crystal, system, functional, "shortest carbon–copper distance, from the molecule to the surface [Å]", precursor Ru height above the top non-hydrogen atom of the undisturbed layer [Å], net molecular charge in the adsorbed state (Bader partitioning) [e]
clean Cu(110), "bis(ethylcyclopentadienyl)ruthenium adsorbed on a full inhibitor layer of (dimethylamino)trimethylsilane (bound by SiMe3(NMe2) → SiC5H14N* + ½ H2; 1.9 per nm²), less one molecule per cell,, 1.08 nm² of surface per supercell", r2SCAN+rVV10, 2.29, -0.3, -0.07